First-principles data

compound; symmetry; system; method; remark; result
V3Cr2Ru intermetallic; P4/mmm, No. 123; -; DFT-r2SCAN; -; density of states N(E) averaged over approximately E_F ± 0.2 eV 0.676 states/eV per atom
Nb2V3Mo2 intermetallic; R-3m, No. 166; (0001) facet, 18.7 Å slab; SOGGA; -; density of states N(E) averaged over approximately E_F ± 0.2 eV 1.238 states/eV per atom
CaPd4In2 intermetallic; -; (100) surface slab, around 12 Å in thickness, indices relative to the ordered structure's axes, outermost Ca exchanged for Mg; DFT-r2SCAN; -; density of states N(E) averaged over approximately E_F ± 0.2 eV 0.383 states/eV per atom
AuAg2 intermetallic; Immm, No. 71; (100) facet, 5.7 Å slab; WC; doubtful; density of states N(E) averaged over approximately E_F ± 0.2 eV 0.370 states/eV per atom
Ta8Nb5 intermetallic; P-1, No. 2; (100) facet, 10.5 Å slab; DFT-r2SCAN; -; density of states N(E) averaged over approximately E_F ± 0.2 eV 1.121 states/eV per atom
VPt intermetallic; P4/mmm, No. 123; (101) facet, 6.6 Å slab; DFT-r2SCAN; -; density of states N(E) averaged over approximately E_F ± 0.2 eV 1.047 states/eV per atom
BaPd2Au intermetallic; R-3m, No. 166; (11-20) facet, 9.2 Å slab; DFT-PBEsol; -; density of states N(E) averaged over approximately E_F ± 0.2 eV 0.397 states/eV per atom
Li3NdBi2 intermetallic; P-3m1, No. 164; -; HISS; -; "density of states N(E) averaged over approximately E_F ± 0.2 eV 0.599 states/eV per atom; spin polarization ratio near the Fermi energy 69.31 %; largest local magnetic moment (spin contribution) 3.547 Bohr magnetons"
Sr3AgIn intermetallic; Cmcm, No. 63; (001) facet, 5.6 Å slab; DFT-HSE06; doubtful; density of states N(E) averaged over approximately E_F ± 0.2 eV 0.749 states/eV per atom
PdCu2Sn2 intermetallic; P-6m2, No. 187; (11-20) facet, 4.4 Å slab; r2SCAN+SOC; -; density of states N(E) averaged over approximately E_F ± 0.2 eV 0.390 states/eV per atom
tantalum platinum silicide (TaPt2Si3); Pmc21, No. 26; (110) facet, 10.0 Å slab; HISS; -; density of states N(E) averaged over approximately E_F ± 0.2 eV 0.254 states/eV per atom
platinum boride (Pt4B); R-3m, No. 166; (0001) facet, 21.0 Å slab; DFT-PBEsol; -; density of states N(E) averaged over approximately E_F ± 0.2 eV 0.712 states/eV per atom
Sc2Ni6Si; P-3m1; (0001) surface, 21.2 Å film; DFT-PBEsol; -; density of states N(E) averaged over approximately E_F ± 0.2 eV 0.504 states/eV per atom
B2 VTc (110); -; 4.2 Å slab; DFT-r2SCAN; -; density of states N(E) averaged over approximately E_F ± 0.2 eV 1.000 states/eV per atom
Ta2WCu intermetallic; -; (110) surface slab, thickness ≈ 9 Å, Pt substituted for the outermost Cu; DFT-r2SCAN; -; density of states N(E) averaged over approximately E_F ± 0.2 eV 0.757 states/eV per atom
CoCu2Al4; C2/m; -; DFT (LDA); -; density of states N(E) averaged over approximately E_F ± 0.2 eV 0.514 states/eV per atom
YZnNiGe2; I-4m2; (100) surface, 6.0 Å film; DFT-r2SCAN; doubtful; density of states N(E) averaged over approximately E_F ± 0.2 eV 0.503 states/eV per atom
Fe7Co2 intermetallic; P-3m1, No. 164; (10-10) facet, 13.7 Å slab; optPBE-vdW; -; "density of states N(E) averaged over approximately E_F ± 0.2 eV 0.778 states/eV per atom; spin polarization ratio near the Fermi energy -3.73 %; largest local magnetic moment (spin contribution) 2.768 Bohr magnetons"
iridium indium oxide (IrIn2O6); P42/mnm, No. 136; (001) facet, 4.9 Å slab; r2SCAN+D3(BJ); -; "density of states N(E) averaged over approximately E_F ± 0.2 eV 0.180 states/eV per atom; spin polarization ratio near the Fermi energy 23.94 %; largest local magnetic moment (spin contribution) 1.173 Bohr magnetons"
Ti5Pd intermetallic; P4/mmm, No. 123; (110) facet, 8.2 Å slab; DFT-PBEsol; -; density of states N(E) averaged over approximately E_F ± 0.2 eV 1.265 states/eV per atom
cerium monoxide; Fm-3m, No. 225; -; r2SCAN+D3(BJ); -; "density of states N(E) averaged over approximately E_F ± 0.2 eV 0.963 states/eV per atom; average v_F 2.067 10⁵ m/s"
Cu2Al intermetallic; -; (001) surface slab, t_film ≈ 8 Å, surface ∥ parent {0001}_hex; DFT-r2SCAN; -; density of states N(E) averaged over approximately E_F ± 0.2 eV 0.359 states/eV per atom
Ti2Ni2GeSi (010); Pmc21, No. 26; 14.0 Å slab; BEEF-vdW; -; density of states N(E) averaged over approximately E_F ± 0.2 eV 0.683 states/eV per atom
Pt2PdIn4; R-3m; -; DFT-HSE06; -; density of states N(E) averaged over approximately E_F ± 0.2 eV 0.384 states/eV per atom
Co2PtNi4 intermetallic; Imm2, No. 44; (100) facet, 6.3 Å slab; DFT-r2SCAN; -; "density of states N(E) averaged over approximately E_F ± 0.2 eV 0.949 states/eV per atom; spin polarization ratio near the Fermi energy -70.18 %; largest local magnetic moment (spin contribution) 2.222 Bohr magnetons"
NbWMo intermetallic; I4mm, No. 107; (110) facet, 11.2 Å slab; N12; doubtful; density of states N(E) averaged over approximately E_F ± 0.2 eV 0.697 states/eV per atom
praseodymium aluminum silicide (PrAl2Si2); P-3m1, No. 164; -; DFT-PBEsol; -; "density of states N(E) averaged over approximately E_F ± 0.2 eV 1.406 states/eV per atom; spin polarization ratio near the Fermi energy 81.49 %; largest local magnetic moment (spin contribution) 2.093 Bohr magnetons"
HfSbS4; C2/m, No. 12; 2D slab, thickness 1 layer; rev-vdW-DF2; -; density of states N(E) averaged over approximately E_F ± 0.2 eV 0.321 states/eV per atom
La5PtZn4 intermetallic; P4/mmm, No. 123; (110) facet, 10.4 Å slab; DFT-PBEsol; -; density of states N(E) averaged over approximately E_F ± 0.2 eV 0.858 states/eV per atom
barium palladium copper antimonide (BaPdCuSb2); P4/nmm, No. 129; (100) facet, 9.3 Å slab; DFT (LDA); -; density of states N(E) averaged over approximately E_F ± 0.2 eV 0.448 states/eV per atom
Ca4RhAg3 intermetallic; R-3m, No. 166; -; DFT (LDA); -; density of states N(E) averaged over approximately E_F ± 0.2 eV 0.484 states/eV per atom
1T-HfTe2; P-3m1; sheet, 2 layers; rev-vdW-DF2; -; density of states N(E) averaged over approximately E_F ± 0.2 eV 0.268 states/eV per atom